Calculated properties

- BaIr2BAs (I4mm): AM05 N(E) within ~0.2 eV of E_F 0.285 states/eV per atom
- orthorhombic Sc4P3S (No. 65), +0.8% biaxial strain in the (100) plane: DFT-PBEsol N(E) within ~0.2 eV of E_F 0.216 states/eV per atom, E_strained − E_unstrained 1.456 meV per atom, mean in-plane normal stress in the tension-positive convention 1.695 GPa
- orthorhombic CoNiAl2 (No. 51), +2% biaxial strain in the (010) plane: MN15-L N(E) within ~0.2 eV of E_F 0.479 states/eV per atom
- orthorhombic PdPb (No. 63): vdW-DF3-opt2 N(E) within ~0.2 eV of E_F 0.542 states/eV per atom, Fermi velocity averaged over the Fermi surface 7.800 10⁵ m/s
- Na4Al3Ge (Pmm2): AM05 N(E) within ~0.2 eV of E_F 0.396 states/eV per atom
- KTcBr6 (R-3): DFT-r2SCAN (remark: doubtful: a missing or small moment may come from starting with too little spin, or none) N(E) within ~0.2 eV of E_F 1.367 states/eV per atom
- Ag5Li3 (P4/mmm), at 12 GPa: optB88-vdW N(E) within ~0.2 eV of E_F 0.318 states/eV per atom
- OsNiF6 (R-3): DFT-r2SCAN N(E) within ~0.2 eV of E_F 0.612 states/eV per atom, spin polarization around the Fermi energy -100 %, maximum atom-resolved spin moment 1.738 μ_B
- trigonal AuPbBi (No. 156), on the lattice of AuSnBi: DFT-PBEsol N(E) within ~0.2 eV of E_F 0.466 states/eV per atom, Fermi velocity averaged over the Fermi surface 10.99 10⁵ m/s
- trigonal TiCo2Si6 (No. 164), -2% biaxial strain in the (11-20) plane: DFT-PBEsol N(E) within ~0.2 eV of E_F 0.363 states/eV per atom, E_strained − E_unstrained 10.16 meV per atom, mean in-plane normal stress in the tension-positive convention -5.739 GPa
- monoclinic CoPtTi2Si4 (No. 6): DFT-r2SCAN N(E) within ~0.2 eV of E_F 0.536 states/eV per atom
- orthorhombic MnFe3 (No. 51), +3% uniaxial strain along [100]: DFT-r2SCAN N(E) within ~0.2 eV of E_F 0.732 states/eV per atom, spin polarization around the Fermi energy -61.11 %, maximum atom-resolved spin moment 3.602 μ_B, E_strained − E_unstrained 0.103 meV per atom, applied uniaxial stress (σ > 0 for tension) -0.633 GPa
- tetragonal PtPdPb4 (No. 123): DFT (LDA) N(E) within ~0.2 eV of E_F 0.537 states/eV per atom
- LiTmNiSn (F-43m): DFT-r2SCAN N(E) within ~0.2 eV of E_F 2.212 states/eV per atom, Fermi velocity averaged over the Fermi surface 0.530 10⁵ m/s, spin polarization around the Fermi energy -91.29 %, maximum atom-resolved spin moment 1.621 μ_B
- WRu2Pt (Amm2), -2% biaxial strain in the (001) plane: DFT-PBEsol N(E) within ~0.2 eV of E_F 0.747 states/eV per atom, E_strained − E_unstrained 18.93 meV per atom, mean in-plane normal stress in the tension-positive convention -10.94 GPa
- monoclinic Co2Cu3Ni3 (No. 6): TASK N(E) within ~0.2 eV of E_F 0.732 states/eV per atom, spin polarization around the Fermi energy -64.06 %, maximum atom-resolved spin moment 2.015 μ_B